DFT results

According to r2SCAN meta-GGA, an O atom (bonded to 3 Ga at 1.90 to 1.92 Å) in Ga₂O₃ with an amorphous structure (defect-free quenched configuration #8) (remark: such values missed their lab check; a learned potential made the glass) has a quadrupole coupling C_Q of ¹⁷O of 6.07 MHz and a field-gradient asymmetry η of 0.22.
According to HSE06 on r2SCAN geometries, an O atom (neighbours Ga at 1.81 Å (which has 4 O), Zn at 2.06 Å (5 O), In at 2.23 Å (6 O), In at 2.31 Å (6 O); 2.72 Å from the defect) at an O vacancy (charge +2; the missing O was bonded to 1 In, 2 Ga and 1 Zn; nearest metals Zn at 2.4 Å, Ga at 2.5 Å, In at 2.8 Å, Ga at 2.9 Å and Ga at 3.5 Å) in In-Ga-Zn oxide (amorphous, 3:2:1 metal atomic ratio) (remark: such values missed their lab check; a learned potential made the glass) has a quadrupole coupling C_Q of ¹⁷O of 2.81 MHz and a field-gradient asymmetry η of 0.42.